{"formula": "tetragonal KGaTe₂", "sg": "I4/mcm", "xc": "DFT (r2SCAN)", "V/N [Å3/atom]": 33}
{"formula": "orthorhombic GeRu₂O₅", "sg": "Pmn2₁", "xc": "DFT (r2SCAN)", "theoretical density [g/cm³]": 7.20, "E_hull (compound itself excluded from the hull) [meV per atom]": 82, "cohesive energy [eV/atom]": 5.11}
{"formula": "hexagonal FeRu₄Si", "sg": "P6̄m2", "xc": "DFT (r2SCAN)", "V/N [Å3/atom]": 13}
{"formula": "tetragonal La₃B₂", "sg": "P4/mbm", "xc": "DFT (r2SCAN)", "theoretical density [g/cm³]": 5.78, "cohesive energy [eV/atom]": 5.11, "N(EF) [per eV per atom]": 0.51}